Simulation summary

r²SCAN+rVV10 gives Bi4As3S (Pm) a V/N of 27.0 A^3/atom.
r2SCAN gives TiMoGe (Pnma) a V/N of 15.8 A^3/atom.